Simulation summary

When a neutral vacancy on the Mg sublattice (V_{Mg}) in orthorhombic Mg2SnGeN4 (Pmn2_1, no. 31) (Mg-rich chemical potentials) is calculated with r2SCAN meta-GGA, the defect formation enthalpy ΔH_f is 6.94 eV. We ran r2SCAN+U on the random-alloy phase of Mn0.25Ni0.75MoO4 (P2/c, no. 13) and found that its alloy mixing energy E_mix is 2.8 meV/atom, its regular solution parameter Ω is 0.090 eV per shared site, its net spin moment m_s is 0.00 μB per atom, its density is 5.58 g/cm^3 and its volume expansion relative to Vegard's rule is -0.2 %.